Calculated properties

* Mg2Ta2O7 in P-1, at 300 K: DFT-r2SCAN lattice thermal conductivity 3.9 W/(m K), isotopically pure lattice thermal conductivity 3.9 W/(m K), lattice thermal conductivity in 100 nm grains 3.1 W/(m K), lattice thermal diffusivity 1.6 mm²/s, isochoric heat capacity 2.43 MJ/(m³ K), heat capacity weighted anharmonic linewidth percent of frequency 3.2
* 4H-ZnSe in P63mc: DFT-r2SCAN electronic permittivity 6.35, ionic permittivity 3.01, refractive index 2.52, birefringence 0.008, reflectance below the gap 0.187, electronic polarisability 6.96 Å³ per formula unit [experimental value: ZnSe (F-43m): refractive index = 2.62 (average index, visible); ZnSe (phase not stated): electronic permittivity = 5.9 (optical dielectric constant)]